Simulation summary

Formula & System & Theory & Remark & Bulk-to-segregation-site energy difference for the solute, substitutional in bulk RuAl as reference (negative = exothermic segregation) [eV] \\
\hline
P substituting for Al at the Σ5 (310)[001] symmetric tilt grain boundary in CsCl-type RuAl & substituting for Al 2.0 Å from the boundary plane, one solute atom per 0.84 nm² & r²SCAN & not checked against measurements & -0.19 \\